According to HSE06, the (001) surface of V7Mo2 (space group C2/m) (t_film = 8.5 Å) has a work function of 3.65 eV.
According to r2SCAN, the (110) surface of Zr4VCN4 (space group I4mm) (t_film = 4.5 Å) has a work function of 2.69 eV.